Calculated properties

## SnPb2Ge2Si (Cm)
SevenNet-l3i5 (machine-learned potential) results
remark: doubtful: it relaxed to a cell whose proportions differ from the given one's by over 8%
formation energy: 0.18 eV per atom

## LiZn2GaSe4 (lithium zinc gallium selenide) (No. 121)
TASK results
hole mass (harmonic mean over directions): 0.495 m_e

## SrMg4 intermetallic (No. 87), (101) face, 12.8 Å film
r2SCAN meta-GGA results
calculated band gap: 0.00 eV

## MnPd4Cu4 intermetallic, slab model of the (110) surface, about 11 Å thick (on the ordered crystal's own axes), with Zn for the outermost Cu
HSE06 hybrid DFT results
net magnetic moment: 0.53 μB per atom

## SrPdTe (strontium palladium telluride) (No. 109), (110) face, 18.8 Å film
optB88-vdW results
electron affinity: 3.46 eV

## double perovskite La2ZnPtO6, selenium-on-oxygen substitution (site 3 of 3), 1 in 24
MACE-MPA-0 (machine-learned potential) results
substitution energy: 3.96 eV

## HgZn2SSe2 (P3m1), neutral Hg-on-Zn antisite (next to 3 S and 1 Se), 24-atom cell
HSE06 hybrid DFT results
calculated widest gap near the Fermi level: 0.894 eV
calculated gap between filled and empty levels: 0.894 eV

## TiZr2TaSe8 (titanium zirconium tantalum selenide) (No. 12)
HSE06+D3(BJ) results
density of states within about 0.4 eV of the Fermi level: 0.253 states/eV per atom

## In3Ga2P2Sb3 (No. 160), (11-20) face, 8.6 Å film
DFT-LDA results
calculated smallest direct gap: 0.945 eV

## Ir2Ni5Ga intermetallic (No. 69)
HSE06 hybrid DFT results
calculated band gap: 0.00 eV

## NiCo2Ge2 (Pmma)
HSE06 hybrid DFT results
density of states within about 0.4 eV of the Fermi level: 0.346 states/eV per atom

## Pb4CdS5 (lead cadmium sulfide) (No. 79), (110) face, 12.9 Å film
HSE06 hybrid DFT results
electron affinity: 2.84 eV

## K3TiTa2O9 (potassium titanium tantalum oxide) (No. 164), neutral oxygen monovacancy (next to 2 Ta), 30-atom cell
r2SCAN+D3(BJ) results
density of states within about 0.4 eV of the Fermi level: 0.000 states/eV per atom

## RhCoZnGa intermetallic (No. 216), neutral rhodium on the cobalt site, 32-atom cell, from the pure elements
PET-OMat-S (machine-learned potential) results
formation energy: -0.91 eV

## HfTa2Si2 (hafnium tantalum silicide) (No. 127), neutral silicon on the hafnium site, 40-atom cell
DFT (PBEsol) results
density of states within about 0.4 eV of the Fermi level: 0.337 states/eV per atom

## GeAs2Te4 (No. 166)
r2SCAN+rVV10 results
lattice constant a: 4.086 Å
lattice constant c: 40.27 Å
density: 6.272 g/cm³
mean distance to the nearest neighbour: 2.872 Å
mean spacing of the layers: 13.42 Å
experimental value: a = 4.083, c = 40.38 Å (trigonal), density 6.26 g/cm³ (trigonal, X-ray density)